Simulation summary

compound & symmetry & system & theory & result \\
\hline
(010) BaScCuTe$_{3}$ surface & P2$_{1}$/m & 8.5 Å thick & HSE06 & average nearest-neighbor distance 2.781 angstrom; film thickness t from the outermost nuclear positions 7.321 angstrom; shortest interatomic distance d$_{min}$ 2.551 angstrom \\
NaSnF2Br & P21/m & (010) surface, 6.1 Å film & PBEsol & average nearest-neighbor distance 2.288 angstrom; film thickness t from the outermost nuclear positions 4.114 angstrom; shortest interatomic distance d$_{min}$ 2.104 angstrom \\
(10$\bar{1}$0) Ru$_{5}$Rh surface & R32 & 5.4 Å thick & r²SCAN & average nearest-neighbor distance 2.514 angstrom; film thickness t from the outermost nuclear positions 3.948 angstrom; shortest interatomic distance d$_{min}$ 2.466 angstrom \\
TiNb2C2 & C2/c & (110) surface, 17.8 Å film & r²SCAN & average nearest-neighbor distance 2.104 angstrom; film thickness t from the outermost nuclear positions 16.50 angstrom; shortest interatomic distance d$_{min}$ 2.049 angstrom \\
(100) Hf$_{2}$Al surface & I4/mcm & 10.1 Å thick & r²SCAN & average nearest-neighbor distance 2.742 angstrom; film thickness t from the outermost nuclear positions 8.214 angstrom; shortest interatomic distance d$_{min}$ 2.621 angstrom \\
(110) Ag$_{2}$ClBr surface & Fmm2 & 8.1 Å thick & HSE06 & average nearest-neighbor distance 2.508 angstrom; film thickness t from the outermost nuclear positions 7.026 angstrom; shortest interatomic distance d$_{min}$ 2.412 angstrom \\
Au$_{2}$SnBi & - & (001) slab, film thickness ca. 8 Å, Miller–Bravais indices {10-10} in the hexagonal parent, In substitution at the outermost Bi positions & PBEsol & average nearest-neighbor distance 2.772 angstrom; thickness excluding van der Waals radii 5.542 angstrom; nearest-neighbour distance from a substitution site to the rest of the slab 2.766 angstrom \\
La8PtAu2 & C2/m & (110) surface, 5.0 Å film & r²SCAN & average nearest-neighbor distance 2.960 angstrom; film thickness t from the outermost nuclear positions 4.211 angstrom; shortest interatomic distance d$_{min}$ 2.786 angstrom \\
Au$_{4}$Cu$_{5}$Zn & - & (100) slab, about 13 Å thick, orientation given in the ordered crystal's axes, with platinum in place of the outermost gold & PBEsol & average nearest-neighbor distance 2.548 angstrom; thickness excluding van der Waals radii 11.64 angstrom; nearest-neighbour distance from a substitution site to the rest of the slab 2.465 angstrom \\
(110) TaNb$_{2}$W$_{8}$ surface & C2/m & 9.3 Å thick & r²SCAN & average nearest-neighbor distance 2.633 angstrom; film thickness t from the outermost nuclear positions 8.623 angstrom; shortest interatomic distance d$_{min}$ 2.547 angstrom \\
(010) RhPd$_{5}$ surface & Cmmm & 11.6 Å thick & r²SCAN & average nearest-neighbor distance 2.720 angstrom; film thickness t from the outermost nuclear positions 9.624 angstrom; shortest interatomic distance d$_{min}$ 2.714 angstrom \\
Pd5Au2Sb & I4/mmm & (100) surface, 10.2 Å film & r²SCAN & average nearest-neighbor distance 2.739 angstrom; film thickness t from the outermost nuclear positions 8.236 angstrom; shortest interatomic distance d$_{min}$ 2.654 angstrom \\
(11$\bar{2}$0) Pt$_{3}$Pd$_{2}$Zn$_{4}$ surface & P$\bar{3}$m1 & 8.5 Å thick & r²SCAN & average nearest-neighbor distance 2.564 angstrom; film thickness t from the outermost nuclear positions 6.674 angstrom; shortest interatomic distance d$_{min}$ 2.538 angstrom \\
(100) Ca$_{2}$Pt$_{2}$Pd$_{2}$P$_{3}$ surface & I$\bar{4}$m2 & 4.1 Å thick & PBEsol & average nearest-neighbor distance 2.429 angstrom; film thickness t from the outermost nuclear positions 3.286 angstrom; shortest interatomic distance d$_{min}$ 2.250 angstrom \\
ErZn & - & (110) slab, approx. thickness 7 Å, La instead of the outermost Er & PBEsol & average nearest-neighbor distance 3.002 angstrom; thickness excluding van der Waals radii 5.233 angstrom; nearest-neighbour distance from a substitution site to the rest of the slab 3.045 angstrom \\
K2CuNbSe4 & Fddd & (010) surface, 13.4 Å film & HSE06 & average nearest-neighbor distance 2.641 angstrom; film thickness t from the outermost nuclear positions 12.52 angstrom; shortest interatomic distance d$_{min}$ 2.385 angstrom \\